DFT results

crystal & space group & case & theory & remark & solute-vacancy binding energy (positive if they attract) [eV] \\
\hline
ZrC & Fm-3m & Cd migration by the vacancy mechanism, on C's site, paired with a vacancy of C & optB86b-vdW on r2SCAN geometries & not checked against measurements & 0.12 \\
trigonal Ni-Al compound Ni2Al3 & P-3m1 & Co diffusion via vacancies, Al-site substitutional–vacancy pair, vacancy also on the Al site & optB86b-vdW on r2SCAN geometries & not checked against measurements; the host rearranges differently round the pair and the lone vacancy; in the lowest pair an atom of Ni has filled the Al vacancy and left its own site empty & 0.43 \\
cubic Rh-Al compound RhAl & Pm-3m & Co diffusion via vacancies, Rh-site substitutional–vacancy pair, vacancy also on the Rh site & PBEsol on r2SCAN geometries & not checked against measurements & 0.07 \\
hexagonal V2AlC (vanadium aluminum carbide) & P63/mmc & W diffusion via vacancies, Al-site substitutional–vacancy pair, vacancy also on the Al site & RPBE on r2SCAN geometries & not checked against measurements & -0.03 \\
orthorhombic TiSi2 (titanium silicide) & Cmcm & Ir diffusion via vacancies, substituting for Ti, with an Ti vacancy partner, cell setting a < c < b & RPBE on r2SCAN geometries & not checked against measurements & 0.16 \\
cubic Pt-Al compound PtAl2 & Fm-3m & Mg diffusion via vacancies, Al-site substitutional–vacancy pair, vacancy also on the Al site & RPBE on r2SCAN geometries & not checked against measurements & 0.08 \\
tetragonal TiTaN2 (titanium tantalum nitride) & I41/amd & Ga diffusion via vacancies, ordered alloy, substitutional on the N site, paired with a N vacancy & DFT (r2SCAN) & not checked against measurements & 0.33 \\
RuSi & Pm-3m & Os migration by the vacancy mechanism, on Ru's site, paired with a vacancy of Ru & RPBE on r2SCAN geometries & not checked against measurements & 0.05 \\